Task: estimate the r²SCAN+rVV10 result for a zero-bias MIM junction of FE HfO2(111) (Pca2_1) with Ru(0001) on both sides (6 cation planes thick, hcp Ru strained to fit the film, abrupt single-domain model, polarization counted from cubic fluorite, with 1/2 O removed and 1/2 F added for each outermost cation at its top interface, polarized toward the top interface) (remark: not checked against measurements; includes any change in the interface's reconstruction).
Answer: energy change from the stoichiometric interface (relative to O2 and F2 at 0 K, uncorrected) -0.18 eV per O replaced